Computed values

r2SCAN run on YIr2P2 (C2) finished: ρ_calc = 10.05 g/cm^3, cohesive energy (E_coh) = 6.08 eV/atom, density of states at the Fermi level = 0.324 per eV per atom
r²SCAN+U run on MgNiO6Te (P-31c, No. 163) finished: ρ_calc = 5.37 g/cm^3, energy relative to competing phases = 56 meV per atom
r2SCAN run on MgRbSb (P4/nmm, No. 129) finished: ρ_calc = 3.75 g/cm^3, energy relative to competing phases = -114 meV per atom, cohesive energy (E_coh) = 2.41 eV/atom
r2SCAN run on Ba2O4Pd (I4/mmm, No. 139) finished: ρ_calc = 6.78 g/cm^3, cohesive energy (E_coh) = 4.77 eV/atom, density of states at the Fermi level = 0.53 per eV per atom
r²SCAN+rVV10 run on F4H2Mg (C2/m, No. 12) finished: ρ_calc = 2.57 g/cm^3, energy relative to competing phases = 19 meV per atom, cohesive energy (E_coh) = 4.03 eV/atom
r2SCAN run on CoRbS2 (R-3m, No. 166) finished: ρ_calc = 4.47 g/cm^3, energy relative to competing phases = 101 meV per atom, cohesive energy (E_coh) = 3.59 eV/atom
r2SCAN run on CoCrFeGe (I-4m2, No. 119) finished: ρ_calc = 8.43 g/cm^3, energy relative to competing phases = 166 meV per atom, cohesive energy (E_coh) = 4.14 eV/atom, density of states at the Fermi level = 0.39 per eV per atom
PBE run on Lu2Pt2Sn (P4_2/mnm, No. 136) finished: ρ_calc = 13.39 g/cm^3, energy relative to competing phases = 28 meV per atom, cohesive energy (E_coh) = 5.61 eV/atom, density of states at the Fermi level = 0.47 per eV per atom
PBE run on TiAuSn (F-43m) finished: ρ_calc = 9.28 g/cm^3, energy relative to competing phases = 142 meV per atom, cohesive energy (E_coh) = 4.05 eV/atom, density of states at the Fermi level = 1.99 per eV per atom
rev-vdW-DF2 run on orthorhombic GeS finished: ρ_calc = 4.07 g/cm^3, energy relative to competing phases = 24 meV per atom; vs observed: density 4.24 g/cm³ (orthorhombic, single crystal, calculated from X-ray cell)
r²SCAN+rVV10 run on Bi6PbTe10 (R-3m, No. 166) finished: ρ_calc = 7.66 g/cm^3, energy relative to competing phases = -1 meV per atom, cohesive energy (E_coh) = 2.85 eV/atom
r²SCAN+rVV10 run on Cl7MoRe (C2/m, No. 12) finished: ρ_calc = 4.12 g/cm^3, energy relative to competing phases = 9 meV per atom, cohesive energy (E_coh) = 3.63 eV/atom
PBE run on TlCdF3 (Pm-3m) finished: ρ_calc = 6.86 g/cm^3, energy relative to competing phases = 8 meV per atom, cohesive energy (E_coh) = 3.26 eV/atom; vs observed: density 7.309 g/cm³ (perovskite (cubic), 298 K, X-ray)
r2SCAN run on CaO6Re2 (C2/m, No. 12), no spin finished: ρ_calc = 7.46 g/cm^3, cohesive energy (E_coh) = 5.90 eV/atom, density of states at the Fermi level = 0.18 per eV per atom
r2SCAN run on Li2O3(O2) (Cm) finished: ρ_calc = 2.28 g/cm^3, energy relative to competing phases = 107 meV per atom, cohesive energy (E_coh) = 3.26 eV/atom, density of states at the Fermi level = 0.20 per eV per atom
r2SCAN run on B4Ca2MoRu3 (P2/m, No. 10) finished: ρ_calc = 6.35 g/cm^3, energy relative to competing phases = 73 meV per atom, cohesive energy (E_coh) = 5.66 eV/atom, density of states at the Fermi level = 0.46 per eV per atom